First-principles data

pristine copper (100) substrate, surface Cu atom (bonded to 8 Cu, and to 2 C and Co of the adsorbate; 0.1 Å above the adsorbate-free surface's top heavy atom) beside the adsorbed product of the step CoCp(CO)2 → Co(C5H5)(CO)* + CO*, surface coverage 0.99 nm⁻² | RPBE ΔSCF on r²SCAN+rVV10 geometries (remark: its lab check passed, but had no case like this; the product may have lower forms) | Cu 2p3/2 binding energy (referenced to the Fermi level, calibrated to one measured line): 932.73 eV | E<sub>B</sub>(Cu 2p3/2) − E<sub>B</sub>(substrate Cu 2p3/2): -0.08 eV